Simulation summary

According to PBEsol, random substitution of ruthenium by magnesium in ruthenium (Ru) in P6$_{3}$/mmc (3.1 defects per 100 lattice sites) has a mass density of 12.3 g/cm³ and a volume dilatation referred to a perfect lattice of as many sites (uncertain by no less than 0.5 percentage points) of 0.5 %.
According to PBEsol, random substitution of aluminum by antimony in aluminum (Al) in Fm-3m (2.9 defects per 100 lattice sites) has a mass density of 2.98 g/cm³ and a volume dilatation referred to a perfect lattice of as many sites (uncertain by no less than 0.5 percentage points) of 2.2 %.
According to PBEsol, random substitution of tungsten by tantalum in tungsten (W) in Im-3m (6.0 defects per 100 lattice sites) has a mass density of 19.5 g/cm³ and a volume dilatation referred to a perfect lattice of as many sites (uncertain by no less than 0.5 percentage points) of 0.5 %.